Calculated properties

formula	space group	functional	permittivity at 633 nm (ε1)	permittivity at 633 nm (ε2)
SrPt2In2	P21/m	r2SCAN	-11	16
orthorhombic Ca2Zn5Ga3	Ibam	r2SCAN	-4.8	14
rhombohedral Ag6Ga	R-3	r2SCAN	-19	5.7
rhombohedral Ag2Ga6Al	R3	r2SCAN	-39	29